Relaxed structures from a DFT study of the Al vacancy at the perfect basal screw dislocation in AlN (P63mc)

They can include metastable forms and reference structures, such as a clean host or a free molecule. Learned potentials proposed many of the starting structures, and made any amorphous part.

The defect in the dipole's cell (Al287N288, charge -1), relaxed in r2SCAN:
575
Lattice="16.2484 -14.9327 1.5532 16.1962 14.9327 -1.5536 0 0 12.4276" pbc="T T T"
N 22.715 7.188 -0.683
Al 10.139 7.739 -0.581
Al 20.924 7.777 -0.504
N 20.934 9.675 -0.463
N 20.897 4.735 -0.433
Al 11.939 5.262 -0.385
N 11.934 7.151 -0.426
N 17.321 7.188 -0.379
Al 15.528 7.767 -0.359
Al 11.95 10.225 -0.423
Al 17.326 10.259 -0.351
N 15.527 4.684 -0.294
Al 17.314 5.295 -0.319
N 15.537 9.659 -0.344
N 17.328 12.155 -0.27
N 11.922 2.176 -0.172
N 17.304 2.203 -0.169
Al 15.517 2.789 -0.157
Al 15.535 12.742 -0.23
N 15.543 -0.302 0.102
Al 11.958 0.276 0.148
Al 17.317 0.305 0.063
N 3.769 2.204 0.199
Al 29.044 2.792 0.238
Al 15.566 -2.201 0.251
Al 21.001 -2.148 0.333
N 10.201 -0.317 0.345
N 11.968 -2.808 0.351
Al 25.06 0.244 0.389
Al 10.18 -2.203 0.497
N 25.318 2.16 0.491
Al 7.434 2.785 0.529
N 10.164 -5.277 0.623
Al 22.779 -4.653 0.638
N 22.781 -2.75 0.625
N 7.433 4.678 0.592
Al 25.41 5.252 0.614
Al 23.635 7.771 0.844
Al 6.535 -4.675 0.918
Al 23.549 2.742 0.857
N 23.607 4.661 0.885
N 26.409 -5.309 0.964
N 6.522 -2.773 0.958
Al 9.22 5.258 0.959
N 9.214 7.152 0.954
Al 26.455 -2.199 1.126
Al 20.007 5.306 1.131
N 20.014 7.199 1.068
Al 12.837 7.749 1.134
N 12.849 9.637 1.138
Al 20.023 10.259 1.109
N 28.227 -2.821 1.247
Al 4.731 -2.199 1.177
N 9.172 2.175 1.233
N 12.843 4.67 1.193
N 18.217 4.705 1.235
Al 14.631 5.273 1.246
N 14.632 7.167 1.194
Al 18.221 7.779 1.166
N 18.228 9.673 1.192
Al 14.633 10.249 1.211
Al 6.477 0.323 1.314
N 20 2.231 1.266
N 14.642 12.143 1.307
Al 18.223 12.745 1.292
N 4.716 -0.3 1.388
N 26.509 -0.333 1.435
N 14.621 2.187 1.416
Al 12.833 2.779 1.366
Al 18.211 2.806 1.353
N 31.787 -0.291 1.492
Al 1.121 0.307 1.492
Al 20.081 0.341 1.535
Al 28.215 0.301 1.488
N 18.279 -0.276 1.615
Al 14.648 0.288 1.638
N 14.648 -12.73 1.713
Al 18.235 -12.129 1.721
N 12.873 -0.313 1.719
N 14.669 -2.795 1.825
Al 18.282 -2.178 1.804
N 28.129 2.207 1.782
Al 4.675 2.81 1.796
N 12.864 -10.244 1.949
N 18.254 -10.23 1.858
Al 14.655 -9.654 1.876
Al 20.047 -9.633 1.941
N 14.659 -7.756 1.927
Al 18.262 -7.153 1.938
N 18.275 -5.257 1.917
Al 14.666 -4.691 1.914
N 20.075 -2.754 1.9
Al 12.874 -2.209 1.875
Al 9.222 0.262 1.891
N 20.055 -7.74 2.025
Al 12.858 -7.182 1.996
N 12.872 -5.285 1.999
Al 20.073 -4.656 1.984
N 24.005 -0.341 2.032
N 6.43 2.174 1.952
Al 26.322 2.783 1.983
N 9.241 -2.78 2.096
N 26.346 4.682 2.133
Al 6.501 5.272 2.135
N 9.227 -7.769 2.175
Al 23.673 -7.171 2.247
N 23.691 -5.271 2.219
Al 9.25 -4.681 2.188
Al 23.76 -2.2 2.201
N 7.455 -5.258 2.447
N 22.723 7.184 2.417
Al 25.498 -4.709 2.498
Al 7.456 -2.192 2.499
Al 22.719 5.281 2.456
Al 10.136 7.735 2.523
N 25.515 -2.835 2.621
N 22.661 2.202 2.557
N 10.15 4.668 2.558
Al 20.93 7.778 2.602
N 20.937 9.675 2.642
N 3.819 -2.777 2.732
N 7.504 -0.297 2.715
N 20.918 4.722 2.682
Al 11.939 5.263 2.721
N 11.932 7.153 2.679
N 17.321 7.184 2.725
Al 15.528 7.766 2.746
Al 11.942 10.221 2.684
Al 29.098 -2.197 2.834
Al 10.146 2.783 2.775
Al 20.899 2.828 2.786
N 15.531 4.683 2.81
Al 17.319 5.29 2.784
N 15.535 9.66 2.761
Al 17.324 10.261 2.755
N 17.321 12.157 2.837
N 11.923 2.177 2.933
N 17.315 2.202 2.934
Al 15.526 2.787 2.947
Al 15.526 12.744 2.879
N 2.019 -0.289 3.022
N 29.108 -0.299 3.041
Al 25.53 0.242 3.032
Al 3.801 0.313 2.994
Al 17.361 0.305 3.148
Al 30.875 0.302 3.068
Al 22.724 0.369 3.077
N 15.574 -0.299 3.199
N 20.98 -0.274 3.178
N 17.34 -12.727 3.254
Al 15.548 -12.136 3.279
Al 11.961 0.277 3.256
N 3.768 2.204 3.308
Al 29.045 2.79 3.345
N 15.562 -10.237 3.415
Al 17.353 -9.641 3.42
N 17.376 -2.773 3.375
Al 15.577 -2.197 3.357
N 20.951 -10.225 3.496
Al 11.946 -9.664 3.523
N 17.361 -7.743 3.486
Al 15.562 -7.166 3.479
N 15.575 -5.269 3.47
Al 17.372 -4.671 3.46
N 11.97 -2.806 3.459
Al 20.996 -2.18 3.455
N 10.203 -0.316 3.453
N 25.409 2.167 3.538
N 11.948 -7.762 3.56
Al 20.964 -7.15 3.595
N 20.976 -5.25 3.564
Al 11.965 -4.7 3.559
Al 10.182 -2.202 3.605
Al 7.434 2.785 3.635
Al 10.151 -7.174 3.707
N 10.166 -5.273 3.725
Al 22.776 -4.666 3.745
N 22.774 -2.766 3.723
N 7.432 4.679 3.699
Al 25.443 5.285 3.72
N 22.753 -7.762 3.775
Al 23.641 7.776 3.948
Al 6.535 -4.667 4.026
Al 23.66 2.826 3.998
N 23.65 4.713 3.991
N 26.4 -5.313 4.067
N 6.522 -2.768 4.064
Al 9.218 5.258 4.065
N 9.21 7.153 4.059
Al 26.42 -2.228 4.233
Al 20.008 5.313 4.235
N 20.014 7.203 4.168
Al 12.838 7.746 4.238
N 12.849 9.633 4.24
Al 20.023 10.259 4.214
Al 4.731 -2.196 4.284
N 9.171 2.175 4.338
N 12.844 4.67 4.298
N 18.22 4.705 4.341
N 14.633 7.165 4.298
Al 18.221 7.779 4.27
N 18.228 9.673 4.296
Al 14.632 10.248 4.316
N 28.204 -2.822 4.355
Al 6.478 0.323 4.421
N 19.99 2.223 4.386
Al 14.634 5.271 4.351
N 14.63 12.146 4.413
Al 18.224 12.745 4.396
N 26.45 -0.352 4.516
N 4.717 -0.299 4.494
N 14.626 2.186 4.519
Al 12.837 2.778 4.471
Al 18.206 2.808 4.463
N 31.758 -0.291 4.613
Al 1.103 0.306 4.606
Al 28.178 0.284 4.62
N 18.266 -0.286 4.73
Al 14.668 0.287 4.739
Al 20.029 0.336 4.69
N 14.646 -12.73 4.818
Al 18.233 -12.129 4.833
N 12.886 -0.311 4.823
N 14.676 -2.79 4.931
Al 18.282 -2.184 4.921
N 28.141 2.189 4.889
Al 4.675 2.81 4.903
N 18.254 -10.229 4.968
Al 14.656 -9.656 4.984
N 14.661 -7.757 5.033
Al 18.262 -7.149 5.048
N 18.276 -5.25 5.027
Al 14.67 -4.687 5.022
N 20.084 -2.75 5.029
Al 12.88 -2.207 4.981
N 23.746 -0.29 5.043
Al 9.22 0.263 4.997
N 12.863 -10.244 5.053
Al 20.046 -9.63 5.051
N 20.056 -7.733 5.137
Al 12.861 -7.178 5.104
N 12.875 -5.281 5.106
Al 20.076 -4.653 5.103
N 6.431 2.175 5.058
Al 26.355 2.786 5.078
N 9.24 -2.78 5.202
N 26.364 4.687 5.232
Al 6.5 5.27 5.243
N 9.24 -7.747 5.28
N 23.671 -5.273 5.333
Al 9.252 -4.681 5.294
Al 23.699 -2.175 5.301
Al 23.664 -7.173 5.359
N 22.721 7.204 5.516
N 7.456 -5.255 5.551
Al 25.473 -4.729 5.595
Al 7.456 -2.192 5.607
N 22.647 2.3 5.613
Al 22.724 5.308 5.559
Al 10.137 7.732 5.628
N 25.455 -2.852 5.701
N 10.15 4.668 5.664
Al 20.927 7.781 5.708
N 20.935 9.678 5.748
N 3.819 -2.777 5.836
N 7.503 -0.298 5.822
N 20.913 4.753 5.787
Al 11.94 5.262 5.826
N 11.933 7.152 5.784
N 17.322 7.185 5.83
Al 11.949 10.204 5.793
Al 29.08 -2.206 5.946
Al 10.145 2.783 5.88
Al 20.876 2.873 5.899
N 15.53 4.682 5.916
Al 17.318 5.29 5.891
Al 15.528 7.765 5.851
N 15.535 9.658 5.864
Al 17.325 10.259 5.861
N 17.325 12.154 5.94
Al 25.344 0.262 6.022
N 11.921 2.177 6.036
N 17.315 2.202 6.043
Al 15.531 12.739 5.982
N 2.022 -0.29 6.123
Al 3.802 0.313 6.099
Al 22.576 0.523 6.119
Al 15.526 2.785 6.054
N 29.023 -0.313 6.189
Al 30.826 0.289 6.196
N 15.582 -0.296 6.312
N 20.944 -0.255 6.33
Al 17.376 0.307 6.276
N 17.331 -12.728 6.364
Al 15.535 -12.145 6.394
Al 11.959 0.277 6.357
N 3.767 2.203 6.414
N 15.555 -10.244 6.527
Al 17.348 -9.643 6.529
N 17.379 -2.768 6.49
Al 15.58 -2.195 6.467
Al 29.018 2.755 6.474
N 20.951 -10.227 6.603
Al 11.958 -9.666 6.634
N 17.359 -7.745 6.593
Al 15.561 -7.168 6.588
N 15.576 -5.27 6.578
Al 17.373 -4.667 6.573
N 11.97 -2.805 6.562
Al 21.004 -2.159 6.594
N 10.201 -0.317 6.557
N 25.387 2.176 6.594
N 11.955 -7.764 6.668
Al 20.968 -7.141 6.708
N 20.987 -5.235 6.681
Al 11.967 -4.698 6.666
Al 10.181 -2.203 6.71
Al 7.435 2.784 6.742
Al 10.16 -7.168 6.818
N 10.168 -5.268 6.833
N 7.434 4.678 6.806
Al 25.453 5.282 6.825
N 22.751 -7.767 6.885
Al 22.787 -4.636 6.873
N 22.799 -2.709 6.879
Al 6.536 -4.673 7.134
Al 23.644 2.869 7.097
N 23.665 4.762 7.069
Al 23.642 7.76 7.06
N 26.402 -5.314 7.165
N 6.522 -2.772 7.172
Al 9.221 5.258 7.173
N 9.216 7.154 7.169
Al 26.394 -2.357 7.308
N 20.011 7.21 7.276
Al 12.839 7.74 7.348
N 12.853 9.624 7.349
Al 20.024 10.257 7.323
Al 4.731 -2.199 7.39
N 9.173 2.175 7.445
N 12.841 4.67 7.403
N 18.213 4.707 7.447
Al 20.002 5.32 7.35
N 14.634 7.164 7.404
Al 18.219 7.781 7.376
N 18.226 9.674 7.403
Al 14.636 10.242 7.424
N 28.204 -2.84 7.46
N 26.224 -0.502 7.481
Al 6.478 0.321 7.528
N 19.987 2.225 7.487
Al 14.631 5.271 7.455
N 14.646 12.134 7.516
Al 18.226 12.743 7.502
N 4.718 -0.301 7.599
N 14.616 2.187 7.621
Al 12.83 2.778 7.575
Al 18.211 2.805 7.574
N 31.776 -0.297 7.699
Al 1.111 0.305 7.703
Al 28.04 0.24 7.795
Al 14.648 0.288 7.836
N 14.625 -12.742 7.934
Al 18.232 -12.13 7.938
N 12.872 -0.312 7.925
N 18.294 -0.271 7.864
Al 20.117 0.349 7.913
N 14.668 -2.795 8.033
Al 18.289 -2.17 8.037
N 28.076 2.145 8.016
Al 4.676 2.809 8.008
N 18.254 -10.23 8.074
Al 14.645 -9.665 8.094
N 14.655 -7.764 8.14
N 18.283 -5.253 8.133
Al 14.666 -4.69 8.128
N 20.088 -2.734 8.148
Al 12.875 -2.207 8.087
N 24.697 -0.372 8.104
Al 9.22 0.261 8.103
N 12.852 -10.27 8.171
Al 20.046 -9.631 8.156
N 20.057 -7.736 8.242
Al 12.858 -7.182 8.216
Al 18.264 -7.15 8.154
N 12.871 -5.285 8.215
Al 20.081 -4.638 8.219
N 6.431 2.173 8.165
Al 26.281 2.712 8.213
N 9.24 -2.782 8.309
N 9.251 -7.746 8.386
N 23.689 -5.283 8.436
Al 9.251 -4.685 8.403
Al 23.865 -2.154 8.434
N 26.339 4.642 8.351
Al 6.503 5.269 8.351
Al 23.668 -7.177 8.464
N 22.69 2.404 8.607
N 22.719 7.182 8.626
N 7.456 -5.263 8.66
Al 25.501 -4.765 8.733
Al 7.456 -2.195 8.714
Al 22.716 5.259 8.662
Al 10.143 7.723 8.749
N 10.151 4.667 8.772
Al 20.93 7.772 8.816
N 25.543 -2.923 8.855
N 3.82 -2.779 8.943
N 7.503 -0.299 8.928
N 20.894 4.75 8.896
Al 11.942 5.258 8.936
N 11.94 7.145 8.895
N 17.32 7.187 8.937
N 20.935 9.673 8.856
Al 11.954 10.207 8.904
Al 10.145 2.782 8.988
Al 20.939 2.835 8.965
N 15.523 4.685 9.022
Al 17.311 5.294 8.993
Al 15.527 7.764 8.959
N 15.536 9.656 8.974
Al 17.325 10.259 8.969
N 17.328 12.154 9.047
Al 29.098 -2.216 9.052
N 11.922 2.177 9.145
N 17.288 2.205 9.143
Al 15.535 12.74 9.086
N 2.024 -0.291 9.225
N 29.104 -0.325 9.233
Al 3.804 0.312 9.204
Al 15.508 2.791 9.157
Al 30.86 0.292 9.269
N 15.539 -0.304 9.405
Al 17.31 0.308 9.351
N 17.331 -12.729 9.468
Al 15.534 -12.144 9.497
Al 11.958 0.276 9.465
N 3.768 2.203 9.52
N 15.555 -10.245 9.631
Al 17.348 -9.644 9.633
N 17.362 -2.786 9.583
Al 15.568 -2.201 9.569
N 21.01 -0.226 9.561
Al 29.012 2.768 9.57
N 20.953 -10.227 9.708
Al 11.933 -9.683 9.744
N 17.357 -7.747 9.697
Al 15.557 -7.173 9.693
N 15.57 -5.276 9.683
Al 17.366 -4.678 9.672
N 11.968 -2.806 9.67
Al 21.033 -2.112 9.7
N 10.2 -0.318 9.664
N 11.947 -7.775 9.775
Al 20.972 -7.146 9.811
N 20.995 -5.247 9.782
Al 11.964 -4.699 9.774
Al 10.18 -2.204 9.818
N 25.344 2.206 9.824
Al 7.435 2.782 9.85
Al 10.156 -7.172 9.929
N 10.166 -5.271 9.944
N 22.825 -2.718 9.938
Al 25.103 0.314 9.852
N 7.434 4.675 9.913
Al 25.436 5.255 9.945
N 22.757 -7.768 9.994
Al 22.793 -4.633 9.958
Al 23.587 2.851 10.123
Al 6.536 -4.678 10.241
N 23.638 4.746 10.217
Al 23.638 7.749 10.163
N 26.415 -5.334 10.301
N 6.522 -2.775 10.279
Al 9.22 5.254 10.283
N 9.214 7.146 10.281
Al 26.464 -2.217 10.434
Al 19.996 5.314 10.444
N 20.009 7.207 10.387
Al 20.023 10.256 10.429
Al 4.731 -2.2 10.497
N 12.842 4.669 10.514
N 14.636 7.164 10.515
Al 12.841 7.743 10.458
Al 18.218 7.78 10.485
N 12.857 9.626 10.464
N 18.226 9.674 10.512
Al 14.638 10.245 10.532
N 28.24 -2.854 10.575
N 26.553 -0.402 10.624
Al 6.478 0.321 10.635
N 9.173 2.174 10.553
N 19.937 2.228 10.573
N 18.2 4.718 10.554
Al 14.632 5.272 10.566
N 14.654 12.138 10.626
Al 18.226 12.743 10.61
N 4.718 -0.302 10.707
N 14.619 2.186 10.735
Al 12.831 2.777 10.686
Al 18.176 2.827 10.665
N 31.783 -0.293 10.8
Al 1.117 0.305 10.807
Al 28.183 0.276 10.834
N 18.145 -0.31 10.941
Al 19.854 0.331 10.879
N 14.625 -12.736 11.033
Al 18.234 -12.13 11.042
N 12.871 -0.313 11.036
Al 14.648 0.286 10.951
N 14.666 -2.796 11.142
Al 18.267 -2.205 11.129
N 28.12 2.187 11.125
Al 4.677 2.81 11.115
N 18.254 -10.231 11.179
Al 14.643 -9.663 11.197
N 14.654 -7.764 11.247
N 18.273 -5.259 11.237
Al 14.664 -4.693 11.234
N 20.07 -2.775 11.228
Al 12.873 -2.208 11.195
Al 9.22 0.261 11.211
N 12.85 -10.262 11.27
Al 20.047 -9.632 11.261
N 20.056 -7.738 11.345
Al 12.854 -7.187 11.32
Al 18.261 -7.155 11.258
N 12.87 -5.288 11.321
Al 20.075 -4.66 11.31
N 23.958 -0.316 11.327
Al 22.31 0.42 11.317
N 6.431 2.172 11.272
N 9.239 -2.784 11.418
Al 26.304 2.725 11.353
N 9.244 -7.765 11.495
N 23.696 -5.263 11.539
Al 9.248 -4.687 11.511
Al 23.77 -2.186 11.539
N 26.344 4.649 11.477
Al 6.503 5.272 11.455
Al 23.675 -7.165 11.569
N 22.605 2.248 11.716
N 7.455 -5.27 11.768
Al 25.503 -4.701 11.826
Al 7.456 -2.194 11.821
Al 22.706 5.285 11.779
N 10.151 4.664 11.88
N 25.519 -2.821 11.956
N 7.503 -0.3 12.035
N 3.82 -2.78 12.051
Al 29.11 -2.204 12.149
Al 10.146 2.781 12.096
Al 20.854 2.847 12.066
N 2.025 -0.29 12.335
Al 3.805 0.313 12.312
N 20.913 -0.256 12.404
N 29.132 -0.31 12.352
Al 30.887 0.3 12.382
N 17.335 -12.728 12.572
Al 15.539 -12.14 12.596
N 15.557 -10.241 12.734
Al 17.349 -9.643 12.739
N 17.363 -2.781 12.699
N 20.953 -10.225 12.815
N 17.357 -7.747 12.805
Al 15.559 -7.17 12.798
N 15.57 -5.273 12.789
Al 17.367 -4.676 12.781
Al 11.936 -9.68 12.851
N 11.945 -7.773 12.883
Al 20.968 -7.153 12.916
N 20.984 -5.257 12.886
Al 11.963 -4.702 12.88
Al 10.149 -7.18 13.034
N 22.757 -7.763 13.096
